Simulation summary

Calculations on W on Ga's site with added H near the interface of amorphous Al2O3 on β-Ga2O3(-201) (site 7.0 Å deep in the β-Ga2O3 layer from interface 1) with r2SCAN (remark: one site in one model; the passivant doesn't stay bonded at the defect; its depth differs with its charge; not checked against measurements) yield a transition level above valence band of β-Ga2O3 (+4/+3) of 0.96 eV, a transition level above valence band of β-Ga2O3 (+3/+2) of 1.85 eV and a transition level above valence band of β-Ga2O3 (+2/+1) of 2.81 eV.